Calculated properties

r2SCAN meta-GGA run on Y2CoC4 in Ibam finished: average atomic basin volume of yttrium from Bader analysis = 13.8 Å³, average atomic basin volume of cobalt from Bader analysis = 11.7 Å³, average atomic basin volume of carbon from Bader analysis = 12.8 Å³
r2SCAN meta-GGA run on Nb-Pt-Cu compound NbPt6Cu5 in Cmmm finished: reflectance at a wavelength of 450 nm = 60 %, reflectance at a wavelength of 550 nm = 62 %, reflectance at a wavelength of 633 nm = 61 %, reflectance at a wavelength of 650 nm = 61 %
r2SCAN+rVV10 run on C12H12CrO6 in R3 finished: in-plane electron effective mass m*_ab = 7.7 m_e, electron effective mass along c = 30 m_e
r2SCAN+rVV10 run on C18H16BrNO4 in P21 finished: electric field gradient V_zz at N = -7.71 ×10²¹ V/m², N quadrupolar asymmetry parameter η_Q = 0.18, absolute value of eQV_zz/h at the nitrogen nucleus = 3.81 MHz, highest nuclear quadrupole resonance frequency of nitrogen = 3.03 MHz, electric field gradient V_zz at Br = 77.9 ×10²¹ V/m², Br quadrupolar asymmetry parameter η_Q = 0.11
r2SCAN meta-GGA run on Sc-Hf-Rh compound ScHf5Rh6 in Cmmm finished: average atomic basin volume of scandium from Bader analysis = 10.2 Å³, average atomic basin volume of hafnium from Bader analysis = 13.3 Å³, average atomic basin volume of rhodium from Bader analysis = 21.5 Å³
r2SCAN meta-GGA run on Ba4NpZr3O12 in Im-3m finished: V/N = 15.5 Å³ per atom
r2SCAN meta-GGA run on strontium copper silver arsenide (SrCuAgAs2) in P4/nmm finished: electron occupation of the 4p subshell per arsenic atom = 4.1, occupied As 4p band center relative to the Fermi level = -3.21 eV
r2SCAN+U run on nickelaustinite AsCaHNiO5 finished: average electron effective mass = 0.50 m_e
r2SCAN meta-GGA run on silver copper fluoride (Ag3CuF6) in R-3 (remark: elastically unstable) finished: C15 = 4.0 GPa
r2SCAN meta-GGA run on HoBi2O4I in P4/mmm finished: in-plane electron effective mass m*_ab = 0.19 m_e, electron effective mass along c = 0.47 m_e
r2SCAN+rVV10 run on lithium thallium copper sulfide (LiTl2CuS2) in Ibam finished: ⟨q_Bader⟩(Li) = 0.87 e, ⟨q_Bader⟩(Tl) = 0.52 e, ⟨q_Bader⟩(Cu) = 0.44 e, ⟨q_Bader⟩(S) = -1.18 e
r2SCAN meta-GGA run on AgAlS2 in Pna21 finished: density of states effective mass for electrons = 0.25 m_e, N_c at 300 K = 3.1e+18 cm⁻³, CB1–CB2 separation = 1.18 eV, effective mass of holes = 2.5 m_e, density-of-states mass m_d* for holes = 7.3 m_e, valence band effective density of states N_v at 300 K = 5e+20 cm⁻³
r2SCAN meta-GGA run on SrHfP2 in R3m finished: Im ε_inter at ħω = 3 eV = 6.2, Im ε_inter at ħω = 5 eV = 9.2
r2SCAN meta-GGA run on magnesium scandium protactinium nitride (Mg2ScPaN4) in P2/m finished: formation energy = -1.56 eV per atom
r2SCAN meta-GGA run on Y-Ga-Al compound Y3GaAl2 in P-3m1 finished: electron occupation of the 3p subshell per aluminum atom = 2.1, occupied Al 3p band center relative to the Fermi level = -2.29 eV
r2SCAN+rVV10 shifted to the HSE06 gap run on thallium lead yttrium chloride (TlPb2YCl8) in P2/m finished: long-wavelength refractive index = 1.92, clamped-ion dielectric permittivity ε(∞) = 3.69, refractive index at a wavelength of 589 nm = 1.98, Δn (long-wavelength limit) = 0.061, birefringence value (Δn) at λ = 589 nm = 0.065, Abbe number = 23